DFT results

According to DFT (r2SCAN), the (210) surface of Hf2C (P42/mnm) has a work function of 3.7 eV.
According to r²SCAN+rVV10, CaAlC(01-18) surface (R-3m, #166) has a work function of 2.6 eV.
According to DFT (r2SCAN), the (100) surface of Y5Rh4Ge10 (P4/mbm) has a work function of 4.1 eV.
At the DFT (r2SCAN) level, CsBaSr2Ge4(001) surface (Pmmn, #59) shows a work function of 1.1 eV.